Within PBE+U, KFeBO3 (P212121) is found to have a volume per atom of 14.5 Å³/atom. ZrSn3C4 (No. 215) (+0.5% [001] uniaxial strain) was studied in SevenNet-0 (machine-learned potential), where its volume per atom equals 16.5 Å³/atom. Li3Cd (No. 225) (+0.75% [111] uniaxial strain) was studied in PBEsol, where its volume per atom equals 17.8 Å³/atom. TiSi2O6 (No. 21) (P2 ordered phase, 67% dissimilar pairs) was studied in PBE+U, where its volume per atom equals 16.2 Å³/atom. BaSrTi2O6 (No. 225) was studied in PBEsol, where its volume per atom equals 12.2 Å³/atom. MgZn (No. 221) (pressure: 7.5 GPa) was studied in PET-MAD-S 1.6 (machine-learned potential), where its volume per atom equals 15.5 Å³/atom. Within PBEsol, Ag3In4Sb (No. 6) is found to have a volume per atom of 22.4 Å³/atom. Within PET-MAD-S 1.6 (machine-learned potential), Ba2PdH6 (Cmce) is found to have a volume per atom of 14.1 Å³/atom.